First-principles data

Al0.7Ga0.3O1.09N0.27/InAs gate stack
functional: dielectric-dependent PBE0
remark: a learned potential made the glass; this method failed its lab check
calculated insulator gap: 4.930 eV

BiInO3/LaSc0.5Lu0.5O3 on BiInO3(001)
functional: a dielectric-dependent hybrid with spin–orbit coupling
remark: this method failed a lab check: barrier for electrons
electron barrier from the first layer into the second: 2.281 eV

I4/mmm Bi2O2Se(103) on P-4m2 AlInP2(100) [zincblende (110)]
functional: r2SCAN+rVV10
work of separation: 1.29 J/m²
shortest distance across: 1.73 Å
interface dipole: -0.73 eV

InAs1−xPx (x = 0.1875)/In0.75Al0.0625Ga0.1875P heterojunction grown on InP(001)
functional: HSE06 with spin–orbit coupling
electron barrier from the first layer into the second: 0.498 eV
hole barrier from the first layer into the second: 0.426 eV
calculated first layer's gap: 0.511 eV
calculated second layer's gap: 1.434 eV

P21/c Ag2SiS3(001) on I-42m Zr3GeO8(101)
functional: r2SCAN+rVV10
work of separation: 0.96 J/m²
shortest distance across: 2.26 Å
interface dipole: 0.82 eV

Sb(0001)/AlN(11−20)
functional: r2SCAN+rVV10
spacing: 2.41 Å

Im-3m Cr(100) on Cmcm SnSe(010)
functional: r2SCAN+rVV10 with HSE06 band edges
remark: this method failed a lab check: a barrier's change between two metals on one substrate
electron barrier: 0.22 eV
hole barrier: 0.27 eV

MoxW1−xS2 (x = 0.5)/PtTeSe bilayer
functional: r2SCAN+rVV10 with HSE06 band edges
remark: this method failed a lab check: barrier for holes
hole barrier from the lower sheet into the upper: 0.406 eV